First-principles data

Calculations on a V_O–NH complex near the o-Hf0.5Zr0.5O2(100)/a-SiO2 interface (orthorhombic Hf0.5Zr0.5O2 side, distance to interface 1 = 0.3 Å) with HSE06 hybrid DFT (remark: one site in one model; the passivant doesn't stay bonded at the defect; the defect moves or rebonds away from this site; includes a wider rearrangement of the stack; its depth differs with its charge; this method missed its lab check) yield a transition level above valence band of orthorhombic Hf0.5Zr0.5O2 (+5/+4) of 1.53 eV and a transition level above valence band of orthorhombic Hf0.5Zr0.5O2 (+4/0) of 1.84 eV. With HISS, we obtain for near-interface H interstitial in the o-Hf0.5Zr0.5O2(100)/a-Al2O3 stack (amorphous Al2O3 layer, 1.4 Å away from interface 1, bonded to 1 oxygen when the charge is +1, and to 1 hafnium and 1 zirconium when it is -1) (remark: one site in one model; its depth differs with its charge; the same calculation in HSE06 missed its lab check) a transition level above valence band of orthorhombic Hf0.5Zr0.5O2 (+1/-1) of 4.93 eV.